Computed values

Crystal; Symmetry; System; Functional; Electron effective mass [m_e]
orthorhombic Br1 F3; Cmc21, No. 36; +3% strain applied along the [001] axis; DFT-r2SCAN; 1.66
trigonal Mg3 S1 Se1 Te1; P3m1, No. 156; +1% strain applied along the [11-20] axis; r2SCAN+rVV10; 0.23
monoclinic As1 Au1 O7 P2; C2, No. 5; in the unit cell of AuSbP2O7; DFT-PBEsol; 1.19
wurtzite AlN; P63mc, No. 186; +2% strain applied along the [0001] axis; DFT-PBE; 0.29